Calculated properties

Compound	System	Functional	Remark	lg of the uptake rate on TiN(100) relative to that on SiO2, at 250 °C
TiN(100) (bare) versus OH-terminated a-SiO2 at 4.1 per nm²	initial uptake of MoOCl4 after the inhibitor butanethiol (100 Pa; a layer with a one-molecule gap in each cell wherever it stays), at 10 Pa precursor	transition-state theory on r2SCAN+rVV10 (no better than guessing on published processes)	this method missed its lab check on sticking probabilities; first steps on ideal surfaces, not a film's selectivity; one patch of a glass that a learned potential made; the slab has a lower form; this approach missed its lab check on selectivity; uptake on TiN(100) is rough	1.1